DFT results

Sc7P3 in P6_3mc, no. 186, Sc_i[0] center, 40-atom cell, Sc-rich growth conditions | HSE06 (remark: doubtful: it includes the strain energy of another functional's geometry) | energy of formation 4.04 eV
Sc6TaO12 (11-20) in R-3, no. 148, 9.2 Å thick layer | r2SCAN+rVV10 (remark: doubtful: the cells may differ in a second way, such as a distortion that only some of them made, so their differences needn't come from the stated change) | surface energy 1.34 J/m²
TaV2W3 in P4/mmm, neutral C interstitial, 24-atom cell | r2SCAN+SOC | average DOS within approximately ±0.4 eV of the Fermi level 0.665 states/eV per atom
α-ZrSi (110), 9.9 Å thick layer | LDA | average DOS within approximately ±0.2 eV of the Fermi level 0.470 states/eV per atom
β-MoB (100) in Cmcm, no. 63, 4.7 Å thick layer | r2SCAN+SOC | average DOS within approximately ±0.2 eV of the Fermi level 0.677 states/eV per atom
ScNbB3 in Cmcm, no. 63, Va_Nb[0] center, 50 atoms/cell | r2SCAN | average DOS within approximately ±0.4 eV of the Fermi level 0.291 states/eV per atom
Ga3Al2N4P in Cm, no. 8, Hg_Al center (site 1 of 2), 1 in every 6 substituted | rev-vdW-DF2 (remark: doubtful: it includes the strain energy of another functional's geometry) | substitution energy 4.81 eV
TiMo2NbC4 in C2/m, (010) surface, 4.6 Å film | PBEsol | vacuum work function 4.20 eV
HfTiIr2Co2Zn2 in P-4m2, no. 115, Va_Ir[0] center, 32 atoms/cell | HSE06 | average DOS within approximately ±0.4 eV of the Fermi level 0.225 states/eV per atom
ilmenite NiTiO3, Mo_Ti center, 25% Mo substitution | SCAN (remark: not the ground state; doubtful) | M_tot per cell 6 Bohr magnetons | maximum spin magnetic moment on a single atom 1.645 Bohr magnetons
RbTlLiMnH6 in P3m1, no. 156 | rev-vdW-DF2 | total magnetic moment per atom 0.20 μ_B/atom
UCuSb2 in P4/nmm, (101) surface, 3.9 Å film | LDA | average DOS within approximately ±0.2 eV of the Fermi level 2.955 states/eV per atom | electron spin polarization in an energy window around EF 85.01 % | maximum spin magnetic moment on a single atom 2.415 Bohr magnetons
HfZr5In6 in Immm, no. 71 | HISS | average DOS within approximately ±0.4 eV of the Fermi level 0.466 states/eV per atom
tetragonal WO3 in P4/nmm, no. 129 | PBEsol | median optical transition energy 4.311 eV
S in P3_221, no. 154 | HSE06+D3(BJ) | calculated width of the largest electronic gap close to EF 3.134 eV | calculated energy separation between the highest filled and lowest empty states 3.134 eV [experiment: S (orthorhombic, Fddd): band gap = 2.6 eV]
Sr2Zn3 (110) in Cmce, no. 64, 9.9 Å thick layer | r2SCAN-L | average DOS within approximately ±0.2 eV of the Fermi level 0.665 states/eV per atom
CrFe2AlC in P4/mmm, Os substituting for Fe, 1 in 12 | HSE06 (remark: doubtful: the cell isn't fully relaxed) | average DOS within approximately ±0.4 eV of the Fermi level 0.278 states/eV per atom | electron spin polarization in an energy window around EF -14.01 % | M_tot per cell 41.97 Bohr magnetons | maximum spin magnetic moment on a single atom 2.826 Bohr magnetons
ThS2 in Fm-3m, neutral Th interstitial, 48-atom cell, S-rich | N12 | energy of formation 5.39 eV
Zr2BTe in P6_3/mmc, no. 194, Va_B[0] center, 32 atoms/cell | HSE12s | average DOS within approximately ±0.4 eV of the Fermi level 0.353 states/eV per atom
AlBN2 in Imm2, no. 44, In_B center (site 3 of 3), 25% In substitution | r2SCAN+D3(BJ) | lattice parameter a 2.794 angstrom | unit cell dimension b 22.08 angstrom | unit-cell edge length c 4.951 angstrom | ⟨dNN⟩ (dopant site, 3-fold coordination) 2.078 angstrom | volumetric strain based on volume per atom -0.542 %
WMo3C4 in Pmn21, neutral C vacancy (next to 4 Mo and 2 W), 32-atom cell, from the pure elements | rev-vdW-DF2 (remark: doubtful: it includes the strain energy of another functional's geometry) | energy of formation 2.62 eV
Cs5AuAs2 (11-20) in R-3m, no. 166, 12.3 Å thick layer | HSE06 | calculated smallest valence-to-conduction band gap at the same k-point 0.583 eV
Hf2ZrVN4 (11-20) in R3m, no. 160, 7.9 Å thick layer | vdW-DF-cx | average DOS within approximately ±0.2 eV of the Fermi level 0.525 states/eV per atom
Pt2Cu5Ge in Pbam, no. 55 | PET-OMat-S (machine-learned potential) | heat of formation -0.18 eV/atom
beta-TeI in C2/m, sheet, 1 layer | rVV10 | electron affinity 4.98 eV
4H-ZnS, As_Zn center (site 2 of 2), 1 in every 16 substituted | HSE06 | calculated width of the largest electronic gap close to EF 1.443 eV | calculated energy separation between the highest filled and lowest empty states 0.000 eV | M_tot per cell 1 Bohr magnetons | maximum spin magnetic moment on a single atom 0.325 Bohr magnetons [experiment: undoped ZnS (4H, P63mc): band gap = 3.85 eV]
ordered InP0.75As0.25 in Pmm2, no. 25 | HSE06 | calculated width of the largest electronic gap close to EF 1.069 eV | calculated energy separation between the highest filled and lowest empty states 1.069 eV
SrRhZnIn in R3m, (11-20) surface, 4.4 Å film | PBEsol | vacuum work function 3.17 eV
Be2Hf in P6/mmm, no. 191, Ti_Hf center, 1 in every 12 substituted | HSE06 | average DOS within approximately ±0.4 eV of the Fermi level 0.419 states/eV per atom
MgAs2 in I4_122, no. 98, Ca_Mg center, 1 in every 8 substituted | r2SCAN | substitution energy -0.80 eV
La2Pd2In (100) in P4/mbm, no. 127, 11.7 Å thick layer | HSE06 | average DOS within approximately ±0.2 eV of the Fermi level 0.531 states/eV per atom
ScIn6GaN8 in C2/m, neutral N vacancy (site 4 of 4), 32-atom cell, from the pure elements | r2SCAN+D3(BJ)-ATM (remark: doubtful: it includes the strain energy of another functional's geometry) | energy of formation 2.07 eV